SevenNet-l3i5 (machine-learned potential) predicts that a neutral C interstitial in LaAu2AgAl2 in P-3m1 (24-atom cell, from the pure elements) has a formation energy of 1.57 eV.
HSE gives the (1 1 0) surface of GaHf3N in No. 63 (6.4 Å film) a computed band gap E_g of 0.00 eV.
GGA-PBEsol predicts that the (1 0 0) surface of PdV4 in No. 69 (9.2 Å film) has a specific surface energy of 2.63 J m-2.
GGA-PBEsol predicts that LiSbS in No. 11 has a shear modulus (VRH average) of 19.66 GPa, a Young's modulus (Voigt–Reuss–Hill average) of 48.81 GPa, a Poisson's ratio ν_H in the Hill approximation of 0.241, a speed of sound (longitudinal, polycrystalline) of 3.829 km/s, a polycrystalline shear wave velocity of 2.236 km/s and a θ_D from the mean sound velocity of 261.0 K.
HSE gives the (001) surface of CaMgGe in Pnma (8.3 Å film) a computed band gap E_g of 0.32 eV.
r²SCAN predicts that the (0 0 1) surface of InY2N in No. 63 (12.0 Å film) has a nearest-neighbor distance averaged over all atoms of 2.529 Å, a slab thickness d between the centres of the outermost atoms of 10.07 Å and a shortest nearest-neighbor distance of 2.314 Å.
LDA predicts that the (1 0 0) surface of ZnNi2Ca2 in No. 71 (6.1 Å film) has a WF of 3.34 eV.
r²SCAN+D3(BJ)-ATM gives the (1 0 1) surface of Ga4V2Sc in No. 139 (4.0 Å film) (remark: doubtful: it includes the strain energy of another functional's geometry) a specific surface energy of 1.77 J m-2.
OFR2 predicts that Pb replacing In in VInMgO4 in No. 74 (1 in 4) (remark: doubtful: it includes the strain energy of another functional's geometry) has a substitution energy E_sub of 1.98 eV.
r²SCAN+D3(BJ)-ATM+SOC gives neutral antisite vanadium on the Nb sublattice in NbTa3VC5 in No. 160 (40-atom cell, from the pure elements) (remark: doubtful: it includes the strain energy of another functional's geometry) a formation energy of 0.47 eV.
r²SCAN+D3(BJ)-ATM gives Ba replacing La in ScLaC in No. 59 (1 in 12) a density of states N(E) averaged over approximately E_F ± 0.4 eV of 0.790 states/eV per atom.
HSE12 gives the (101) surface of Sc3Ir2Zn in P4/mmm (9.1 Å film) (remark: doubtful) a density of states N(E) averaged over approximately E_F ± 0.2 eV of 0.332 states/eV per atom.